First-principles data

compound & symmetry & system & method & remark & energy difference E − E(ferromagnetic start) [meV per Fe atom] \\
\hline
TaFe & Pm$\bar{3}$m & spin arrangement: tetrahedral & hybrid DFT (HSE06) & doubtful & 145.1 \\